Simulation summary

[DFT-PBE] MoVTaTiSi8 [Pmm2]: mean nearest-neighbour (NN) distance of vanadium for a coordination number of 8 = 2.559 Å